[HSE06 on r²SCAN geometries] melt-quenched amorphous InGaZnO₄ (quench rate 270 K/ps), O atom (bonded to 2 In and 2 Zn; 3.45 Å from the defect) at an O vacancy (charge 0; the missing O was bonded to 1 In, 1 Ga and 2 Zn; nearest metals Zn at 1.8 Å, Ga at 1.9 Å, In at 2.0 Å, Zn at 2.5 Å and Zn at 3.7 Å) (remark: such values missed their lab check; a learned potential made the glass; the sign means little, as η is near 1): nuclear quadrupole coupling constant C_Q of ¹⁷O = 3.44 MHz